DFT results

When the band of the bend of NH bonded to two Si (mixed with the antisymmetric Si-N stretch of NH bonded to two Si; the 2nd highest in wavenumber of 3 such; one mode per cell) at the reacting site after the step N-H* + B2H6 → N-B2H5* + H2 on β-Si3N4(0001) (NH2: 6.0 nm⁻², NH: 6.0 nm⁻²) (simulation cell of 1.5 nm²) is calculated with PBEsol (remark: such values missed their lab check in r2SCAN+rVV10; the product may have lower forms), the ν̃_harm is 1092 cm^-1.

We ran r2SCAN+rVV10 on a gain peak (mostly the S-H stretch of hydrogen-bonded SH2 bonded to Zn) in the infrared difference spectrum (after less before, reacting groups only, field normal to the surface, 20 cm-1 line width) of the step S-H* + HfCl4 → S-HfCl3* + HCl on ZnS(110) (B3 structure) with a partially dissociated H2S layer (1:1 with surface Zn, one-third present as SH + H) (simulation cell of 1.2 nm²) (remark: the product may have lower forms) and found that its ν̃_harm is 2205 cm^-1.

We ran PBEsol on the band of the umbrella of CH3 bonded to C (mixed with the wag of CH2 bonded to C and N; one mode per cell) at the reacting site after the step Ge-H* + Hf(NEtMe)4 → Ge-NEtMe* + HfH(NEtMe)3 on H-terminated Ge(100)-(2×1) (one H per dimer atom) (simulation cell of 1.3 nm²) (remark: the product may have lower forms) and found that its ν̃_harm is 1327 cm^-1.

When the band of the Ru-C stretch of CH bonded to two C and Ru (2 modes per cell) at the reacting site before the step O-Ru(EtCp)* + N2H4 → O-Ru(NHNH2)* + EtCpH (earlier: Ru(EtCp)(dmpd) binds at O-H and loses dmpd as Hdmpd; dmpd = 2,4-dimethylpentadienyl) on hydroxylated α-cristobalite SiO2(101) (single silanols, 4.9 OH/nm²) (simulation cell of 1.6 nm²) is calculated with rev-vdW-DF2 (remark: such values missed their lab check in r2SCAN+rVV10; less sure, as it couples to atoms that were held), the harmonic freq. (intensity-weighted avg.) is 433 cm^-1.

When Hf on Al's site next to interstitial O in α-Al2O3 in R-3c (charge -1, C1 symmetry, local vibrational mode: the highest of 3) is calculated with PBEsol at r2SCAN's lattice (remark: its lab check passed, but had no case like this), the harmonic wavenumber for a supercell of 80 lattice sites with single-k-point sampling is 965 cm^-1.

We ran PBEsol on the band of the bend of OH bonded to two Hf (the 2nd highest in wavenumber of 6 such; 2 modes per cell) on a-HfO2 surface at a coverage of 6.7 OH/nm² (simulation cell of 1.2 nm²) (remark: such values missed their lab check in r2SCAN+rVV10; one small patch, and a learned potential made the glass) and found that its harmonic freq. (intensity-weighted avg.) is 950 cm^-1.

We ran PBEsol at r2SCAN's lattice on B on Ge's site next to P on Si's site in zinc-blende SiGe in F-43m (an ordered alloy, charge 0, C3v symmetry, local vibrational mode: the 3rd highest of 5, 2-fold degenerate, in a phonon gap) (remark: its lab check passed, but had no case like this) and found that its harmonic wavenumber for a supercell of 64 lattice sites with single-k-point sampling is 318 cm^-1.

We ran HSE06 at r2SCAN's lattice on a nearest-neighbor Al(Y)–V(O) pair in cubic Y2O3 (charge 0, C1 symmetry, local vibrational mode: the only one found about its light atoms, mostly of atoms other than the defect's Al) (remark: its lab check passed, but had no case like this; may lie within the host's longitudinal optical band) and found that its ν_harm is 622 cm^-1.

We ran PBEsol on the band of the rock of CH3 bonded to N (mixed with the antisymmetric N-C stretch of CH3 bonded to N; the 4th highest in wavenumber of 4 such; one mode per cell) at the reacting site before the step NMe2* + H* → HNMe2 (earlier: HNMe2 dissociates at a bond to H) on bare Mo(110) (1.1 nm² cell) (remark: such values missed their lab check in r2SCAN+rVV10) and found that its ν̃_harm is 992 cm^-1.

When the band of the antisymmetric N-H stretch of NH2 bonded to Hf and Si (one mode per cell) at the reacting site after the step N-H* + Hf(NEtMe)4 → N-Hf(NEtMe)3* + HNEtMe on Si(100)-(2×1), with one NH2 and one H on each dimer, and every NH2 on the same side of the row (1.2 nm² cell) is calculated with r2SCAN+rVV10 (remark: the product may have lower forms), the ν̃_harm is 3461 cm^-1, the 0→1 transition wavenumber (Morse oscillator estimate) is 3300 cm^-1 and the harmonic wavenumber with deuterium substituted for hydrogen is 2545 cm^-1.

When Cu on Zn's site next to N on O's site in wurtzite ZnO in P63mc (charge 0, Cs symmetry, local vibrational mode: the only one, mainly a stretch of Cu-N) is calculated with RPBE at r2SCAN's lattice (remark: its lab check passed, but had no case like this; may lie within the host's longitudinal optical band), the ν_harm is 607 cm^-1.

We ran r2SCAN+rVV10 on the band of the scissor of CH2 bonded to C and three Ru (one mode per cell) at the reacting site after the step ZnEt2 → ZnEt* + Et* on bare Ru(0001) (1.0 nm² cell) (remark: such values missed their lab check in r2SCAN+rVV10; the product may have lower forms) and found that its ν̃_harm is 1190 cm^-1 and its harmonic wavenumber with deuterium substituted for hydrogen is 834 cm^-1.

When the band of the O-H stretch of hydrogen-bonded OH bonded to Ga and In (the higher in wavenumber of 2 such; one mode per cell) at the reacting site before the step O-SiH2(NEt2)* + H2O → O-SiH2(OH)* + HNEt2 (earlier: SiH2(NEt2)2 binds at O-H and loses NEt2 as HNEt2) on a-InGaZnO4 surface at a coverage of 6.9 OH/nm² (simulation cell of 1.2 nm²) is calculated with PBEsol (remark: such values missed their lab check in r2SCAN+rVV10; one small patch, and a learned potential made the glass), the ν̃_harm is 3193 cm^-1.

We ran RPBE at r2SCAN's lattice on O on C's site next to Ti on Si's site in 4H-SiC in P63mc (4H polytype, charge -1, Cs symmetry, local vibrational mode: the only one, in a phonon gap) (remark: its lab check passed, but had no case like this) and found that its ν_harm is 631 cm^-1.

When a loss peak (mostly the C-H stretch of CH3 bonded to N; the lower in wavenumber of 2 such) in the infrared difference spectrum (after less before, reacting groups only, field normal to the surface, 20 cm-1 line width) of the step SiMe3* → SiMe2* + Me* (earlier: SiMe3(NMe2) dissociates at its bond to NMe2) on Ir(111) (clean) (simulation cell of 1.0 nm²) is calculated with r2SCAN+rVV10 (remark: such values missed their lab check in r2SCAN+rVV10; the product may have lower forms), the ν̃_harm is 2828 cm^-1.

When P(i) in InP (charge 0, Cs symmetry, local vibrational mode: the 2nd highest of 3 found about its light atoms, in a phonon gap) is calculated with r2SCAN (remark: its lab check passed, but had no case like this), the ν_harm is 275 cm^-1 and the harmonic wavenumber for a supercell of 64 lattice sites with single-k-point sampling is 280 cm^-1.